At the HSE06 level, an interface-adjacent O vacancy in the Al2O3/In0.5Ga0.5As(001) heterostructure with a cation-terminated In0.5Ga0.5As surface (0.1 Å inside In0.5Ga0.5As from interface 1, the cation-terminated top In0.5Ga0.5As (001) surface capped by Al2O3) (remark: one site in one model; one charge is only metastable; this method missed its lab check) shows an Et − Ev (+2/+1), In0.5Ga0.5As of -0.18 eV, an Et − Ev (+2/0), In0.5Ga0.5As of -0.26 eV, an Et − Ev (+1/0), In0.5Ga0.5As of -0.33 eV, an Et − Ev (0/-1), In0.5Ga0.5As of 2.84 eV, an Et − Ev (0/-2), In0.5Ga0.5As of 2.01 eV and an Et − Ev (-1/-2), In0.5Ga0.5As of 1.18 eV.